DFT results

With RPBE, we obtain for fluorine segregated at the Mo(110)∥N-terminated wz-AlN(000-1) coincidence interface (1 solute per 0.84 nm², 6:5 surface unit cell match, twist angle 19.5°, AlN strain 1.4% and -0.6%) (remark: the same calculation in r2SCAN missed its lab check; an idealized interface, with no sites tried inside the AlN; a lower, rearranged form isn't counted; a lower, rearranged form on a fracture surface isn't counted; includes a transfer of charge that parted faces wouldn't have) a Rice-Wang change in the work of separation per solute atom (negative if embrittling) (solute on the AlN fracture surface) of -0.70 eV.
Calculations on an O atom (neighbours Ga at 1.83 Å (which has 4 O), Zn at 1.87 Å (3 O), Zn at 1.97 Å (4 O); 2.94 Å from the defect) at an O vacancy (charge +1; the missing O was bonded to 1 Ga and 2 Zn; nearest metals Zn at 1.6 Å, Ga at 1.8 Å, Zn at 2.4 Å, Ga at 3.2 Å and Zn at 3.4 Å) in amorphous gallium-zinc oxide (1:2 Ga:Zn) with HSE06 on r2SCAN geometries (remark: not checked against measurements; a learned potential made the glass; this form is never the stable one in HSE06) yield an isotropic ¹⁷O hyperfine coupling of -24.0 MHz, a principal ¹⁷O hyperfine value (smallest in size) of -9.5 MHz, a principal ¹⁷O hyperfine value (middle in size) of -9.9 MHz and a principal ¹⁷O hyperfine value (largest in size) of -52.7 MHz.
With optB88-vdW//rev-vdW-DF2, we obtain for Cl transfer from adsorbed Al(N(CH3)2)2Cl to the Al-terminated θ-CuAl2(001) surface (leaving adsorbed Al(N(CH3)2)2) (remark: the same calculation in rev-vdW-DF2 missed its lab check) an activation barrier from the adsorbed reactant of 0.84 eV and an energy of the transition state relative to the gas-phase reactant of -2.05 eV.
With rev-vdW-DF2//r2SCAN+rVV10, we obtain for the etch step (*N)2SiF2 + H2O(g) → (*N)SiF2(OH) + *NH (H2O breaking the Si-N back bond; once the site has reacted with 1 HF) on amorphous Si3N4 with 4.3 F and 4.3 NH per nm² (at a site where one Si atom starts bonded to F at 1.58, F at 1.58, N at 1.73, N at 1.74 Å, 1.16 nm² cell) (remark: not checked against measurements; its edge-sharing tetrahedra may be unusually reactive; one patch of a glass that a learned potential made; one site of one small amorphous model; the surface is metastable, as it has a lower form) a reaction energy (from the separated reactants to the product) of -0.61 eV.
Calculations on the aqueous cleavage of the Si-O bond of Si(OH)3-OB(OH)2 (a cluster model of borosilicate glass) by HF2⁻ (3 further explicit waters, etchant at 1 mol/L, an alternative to the lowest path found, associative path) with ωB97M-V/SMD//B3LYP-D4 (remark: this method missed its lab check) yield a Gibbs energy barrier at 25 °C (largest rise from the reactants or any minimum reached first) of 36.2 kJ/mol.
Calculations on Y–Si co-doped polar o-phase ZrO2 (Pca2_1) with Y on 6.25% and Si on 3.12% of cation sites, compensated by vacancies on 1.56% of O sites (unstressed, one Zr29Y2SiO63 SQS, uniform polarization inversion, polar → tetragonal → reversed polar) with HSE06 on r2SCAN+rVV10 geometries (remark: not checked against measurements) yield a switching barrier of 40.2 meV per formula unit.
With scalar-relativistic LDA, we obtain for an isolated system of one neutral beryllium atom and one neutral niobium atom (lowest electronic state found, relative to the separated-atom limit) (remark: not checked against measurements) an interaction energy (0.1 Å apart) of 11185.4 eV, an interaction energy (0.125 Å apart) of 7709.1 eV, an interaction energy (0.15 Å apart) of 5569.1 eV, an interaction energy (0.2 Å apart) of 3241.4 eV, an interaction energy (0.25 Å apart) of 2101.6 eV and an interaction energy (0.3 Å apart) of 1439.9 eV.
Calculations on Ni at the Σ5 [001] symmetric tilt grain boundary with (310) boundary plane in fcc Rh (replacing Rh, 4.38 solute atoms per nm²) with PBEsol + Landauer transport (remark: the same calculation in r2SCAN missed its lab check on pure metals' clean boundaries; the functionals differ widely on the added resistance; what a magnetic solute adds depends strongly on the functional; the functionals differ on the solute's moment; may not be converged; its magnetic state is unsure) yield a specific resistance of one spin channel alone (spin up) of 1.01 fΩ m² and a specific resistance of one spin channel alone (spin down) of 1.01 fΩ m².
With r2SCAN-D4//PBE0-D3(BJ), we obtain for the gas-phase reaction CH3CH(CH3)NHCCH → CH3CHCH2 + CHCNH2 (remark: not checked against measurements) a reaction enthalpy at 298 K of 82.5 kJ/mol.
With ωB97X-D3(BJ), we obtain for gaseous WHF4⁺ (singlet, cation of: tetrafluorohydridotungsten) a Hirshfeld charge on the W atom of 1.20 e, a Hirshfeld charge on the H atom of 0.05 e, a least positive Hirshfeld charge on one F atom of -0.07 e and a most positive Hirshfeld charge on one F atom of -0.05 e.
Calculations on interstitial Si in C (Fd-3m) with r2SCAN with HSE06 band edges (remark: a lower state may be missing; not converged with the cell's size; the host's gap may be too narrow) yield a transition level above valence band (+1/0) of 1.38 eV, a transition level below conduction band (+1/0) of 3.92 eV, a transition level above valence band (0/-1) of 2.98 eV and a transition level below conduction band (0/-1) of 2.32 eV.
Calculations on an O atom (bonded to 3 Zn; 3.28 Å from the defect) at an O vacancy holding two H (charge 0; as two H on metals; the missing O was bonded to 1 In, 1 Ga and 2 Zn; nearest metals Ga at 1.9 Å, Zn at 2.1 Å, Zn at 2.1 Å, In at 2.4 Å and Zn at 3.3 Å) in amorphous In-Ga-Zn oxide (In:Ga:Zn = 2:1:3) with HSE06 on r2SCAN geometries (remark: such values missed their lab check; a learned potential made the glass) yield a quadrupole coupling C_Q of ¹⁷O of -2.05 MHz.